Within rev-vdW-DF2, the adjacent Nb_W–P_Se complex in free-standing monolayer 2H-WSe2 (remark: depends on the cell's size; a lower bound, as the guest's own compounds aren't counted; not checked against measurements) is found to have a formation energy when neutral (W-rich, with Nb from bcc Nb and P from black P) of -0.09 eV and a formation energy when neutral (Se-rich, with Nb from bcc Nb and P from black P) of -0.83 eV.
Fe on Zr's site in free-standing monolayer 1T-ZrSe2 was studied in r2SCAN+rVV10 (remark: depends on the cell's size; not checked against measurements), where its formation energy when neutral (from bcc Fe and hcp Zr) equals 4.79 eV.
Within rev-vdW-DF2, the cross-layer V_S–Se_S complex in freestanding single-layer 2H-WS2 (remark: not checked against measurements) is found to have an E_form of the neutral defect relative to elemental solid Se and α-S of 3.50 eV.
C_S in free-standing monolayer 2H-MoS2 under 2% biaxial compressive strain was studied in HSE (remark: a lower bound, as the guest's own compounds aren't counted; not checked against measurements), where its formation energy of the defect in its neutral state, Mo-rich, with C from graphite equals 2.56 eV and its formation energy of the defect in its neutral state, S-rich, with C from graphite equals 4.00 eV.
Within HSE, In on Si's site in free-standing monolayer WSi2N4 (remark: depends on the cell's size; not checked against measurements) is found to have a formation energy when neutral (from solid In and diamond-structure Si) of 4.55 eV.
Within rev-vdW-DF2, Al at the Ge site of monolayer GeS in its puckered, phosphorene-type phase (free-standing) (remark: not checked against measurements) is found to have a formation energy when neutral (from fcc Al and diamond-structure Ge) of -0.56 eV.
Cr adatom on freestanding monolayer 1T-HfS2 was studied in HSE (remark: a hybrid suits the metal reservoir poorly; not checked against measurements), where its E_form (neutral, bcc Cr reference) equals 1.02 eV.
W_Se defect in a free-standing 2H-MoSe2 monolayer was studied in HSE (remark: not checked against measurements), where its E_f^0 (bcc W and solid Se references) equals 6.15 eV.
substitutional F on the S site in a freestanding pentagonal PdS2 monolayer was studied in HSE (remark: a hybrid suits the metal reservoir poorly; a lower bound, as the guest's own compounds aren't counted; not checked against measurements), where its E^f(q = 0) at the S-rich limit, F chemical potential set by gaseous F2 equals -0.36 eV and its E^f(q = 0) at the Pd-rich limit, F chemical potential set by gaseous F2 equals -1.00 eV.
Al on Se's site in free-standing monolayer 1T-PtSe2 was studied in r2SCAN+rVV10 (remark: depends on the cell's size; not checked against measurements), where its neutral formation energy referenced to fcc Al and solid Se equals 1.06 eV.
Within rev-vdW-DF2, O on N's site beside O on N's site in free-standing monolayer h-BN (remark: depends on the cell's size; not checked against measurements) is found to have a formation energy when neutral (from O2 gas and N2 gas) of 0.65 eV.
Within HSE, Nb_In defect in a free-standing InSe monolayer (remark: not checked against measurements) is found to have an E_f^0 (bcc Nb and solid In references) of 1.50 eV.
S-substitutional Pt in freestanding ML 1T-SnS2 was studied in r2SCAN+rVV10 (remark: not checked against measurements), where its E_f(q=0) relative to fcc Pt and α-S equals 1.93 eV.